First-principles data

- low-density a-InGaZnO4 (ρ = 5.24 g/cm³), O atom (bonded to 2 In and 2 Zn at 2.03 to 2.30 Å), quenched structure 2, no defects: r2SCAN with semicore states (remark: such values missed their lab check; a learned potential made the glass; the sign means little, as η is near 1) ¹⁷O quadrupolar coupling constant C_Q 2.06 MHz
- Si in Fd-3m, interstitial Fe at the perfect 60° dislocation, Burgers vector 1/2⟨110⟩, line along ⟨110⟩, glide plane (111), core structure: glide set, with a 5/7 ring and its core atoms paired along the line, one defect per 15.4 Å of line: DFT (r2SCAN) (remark: this method missed its lab check; an electronic state is unsure) binding energy to the dislocation in charge state 0 (positive = attractive) 0.30 eV